DFT results

In1 Se1, 2D sheet, 2L, parallel orientation, Se eclipsing Se; PBE+D3; ionization potential 5.7 eV
Mo1 S1 Se1, 2D sheet; rev-vdW-DF2 (remark: doubtful); ionization potential 5.5 eV
Sb2 Se2 Sn1 Te2, 2D sheet; PBE+D3(BJ) (remark: doubtful); ionization potential 5.0 eV
ordered In0.5Ga0.5S0.5Se0.5, 2D sheet, untwisted bilayer, Se facing a hollow of the other layer; RPBE+D3 (remark: doubtful); ionization potential 6.2 eV
S1 Se1 Zr1, 2D sheet; PBE+D3(BJ); ionization potential 5.8 eV
S1 Se1 W1, 2D sheet; PBE+D3(BJ) (remark: doubtful); ionization potential 5.8 eV
Bi1 Sb1 Se1 Te2, 2D sheet, bilayer, 0° twist, Te atop Sb; LDA; ionization potential 5.2 eV
Br1 Cl1 Ni1, 2D sheet; PBE+D3(BJ) (remark: doubtful); ionization potential 5.9 eV
MoS2, sheet, two layers, turned 180°, S over Mo; r²SCAN+rVV10; ionization potential 5.6 eV
In2TeSe, sheet, two layers, turned 180°, Se over Te; HSE06 (remark: doubtful); ionization potential 5.4 eV
Mo1 Se1 Te1, 2D sheet, double layer, interlayer rotation 180°, Te at the Mo top site; PBE+D3(BJ) (remark: doubtful); ionization potential 5.4 eV
Ga1 Se1, 2D sheet, 2L, parallel orientation, Se eclipsing Se; PBE+D3(BJ); ionization potential 5.6 eV
Br1 N1 Zr1, 2D sheet, bilayer, 0° twist, Br atop N; PBE+D3(BJ); ionization potential 6.2 eV
MoSTe, sheet, two layers, turned 180°, S over a hollow; PBE+D3(BJ) (remark: doubtful); ionization potential 3.4 eV
Ga1 Te1, 2D sheet, bilayer, 0° twist, Te atop Ga; PBE+D3(BJ) (remark: doubtful); ionization potential 4.9 eV
In1 S1, 2D sheet; HSE06; ionization potential 6.9 eV
Cd1 I2, 2D sheet, bilayer, 180° twist, I on top of I; PBE+D3(BJ); ionization potential 6.3 eV
Bi1 Sb1 Se3, 2D sheet, bilayer, parallel stacking, Se above subsurface Se; LDA (remark: doubtful); ionization potential 5.7 eV
Pb1 Sb2 Te4, 2D sheet, 2L, parallel orientation, Te eclipsing Te; PBE; ionization potential 4.9 eV
Bi1 In1 Se1 Te2, 2D sheet, bilayer, 0° twist, Te atop Se; PBEsol+D3 (remark: doubtful); ionization potential 5.5 eV
PbSe, sheet, two layers, parallel, Pb over a hollow; LDA (remark: doubtful); ionization potential 6.0 eV
WSeTe, sheet, two layers, turned 180°, Se over Te; rev-vdW-DF2 (remark: doubtful); ionization potential 4.2 eV
MnBi2Te4, sheet; LDA; ionization potential 4.9 eV
Se2 Sn1, 2D sheet, bilayer, 180° twist, Se on top of Se; HSE06@PBE; ionization potential 6.4 eV